Simulation summary

PBEsol run on Sn2AlAg21 (Immm, no. 71) finished: crystallographic density Dx = 10.28 g/cm3, average nearest-neighbor distance = 2.853 Å, unit-cell edge length a = 5.784 Å, unit cell dimension b = 8.150 Å, lattice parameter c = 17.33 Å, average nearest-neighbor distance around Al (CN = 12) = 2.839 Å
r²SCAN run on W2Ru2Cu3Ni (Fmmm) finished: crystallographic density Dx = 13.08 g/cm3, average nearest-neighbor distance = 2.557 Å, unit-cell edge length a = 7.124 Å, unit cell dimension b = 7.338 Å, lattice parameter c = 7.960 Å, average nearest-neighbor distance around Ni (CN = 12) = 2.645 Å
HSE06+D3 run on Bi2La2O4I3Br (I4mm, no. 107) finished: crystallographic density Dx = 6.709 g/cm3, average nearest-neighbor distance = 2.689 Å, unit-cell edge length a = 5.705 Å, lattice parameter c = 18.56 Å, average nearest-neighbor distance around I (CN = 17) = 3.886 Å, average nearest-neighbor distance around Br (CN = 17) = 3.802 Å
r²SCAN run on Mg4CoRh3Si2 (Amm2) finished: crystallographic density Dx = 5.595 g/cm3, average nearest-neighbor distance = 2.423 Å, unit-cell edge length a = 4.276 Å, unit cell dimension b = 8.473 Å, lattice parameter c = 8.536 Å, average nearest-neighbor distance around Co (CN = 3) = 2.320 Å